We ran r²SCAN on ZrCoSi2 in R-3m and found that its lowest ω_opt(Γ) (< 0 if imaginary) is 186.4 1/cm, its phonon-limited in-plane resistivity ρab at room temperature is 18.88 μΩ-cm, its phonon-limited electrical resistivity ρc at room temperature is 35.52 μΩ-cm, its e-ph coupling constant is 0.418 and its electronic mean free path at room temperature is 5.247 nm.